At the r2SCAN+rVV10 level, a neutral missing Zn atom in Fe₄WZn (#216) (supercell size: 24 atoms) shows a D(E) averaged from about 0.4 eV below to about 0.4 eV above EF of 0.597 states/eV per atom, a spin polarisation near the Fermi level of 14.91 %, a total spin moment per cell of 29.33 μB and a largest atomic spin magnetic moment of 2.295 μB.